| formula | space group | functional | formation enthalpy [eV atom⁻¹] |
|---|---|---|---|
| NiAl3Si2O10 | P-1 | DFT (r2SCAN) | -2.83 |